Simulation summary

At the r2SCAN level, Ga2AlN3 (Imm2) (+2% uniaxial strain along [010]) shows a longest distance from Al to its first shell of neighbours of 1.897 Å and a mean transverse strain of -0.499 %.

According to PBEsol, monoclinic ordered In0.6Al0.2Ga0.2As (Cm, #8) ([010] axis strained uniaxially by +1%) has a longest distance from Al to its first shell of neighbours of 2.492 Å and a mean transverse strain of -0.269 %.

According to PBEsol, orthorhombic ordered LaAl0.5In0.5Ge0.5Si0.5 (Imm2, #44) ([100] axis strained uniaxially by +0.75%) has a longest distance from Al to its first shell of neighbours of 2.442 Å and a mean transverse strain of -0.229 %.

According to rev-vdW-DF2, AlB2N3 (Cm) (at 12 GPa) has a longest distance from Al to its first shell of neighbours of 1.914 Å and a change in volume of -6.784 %.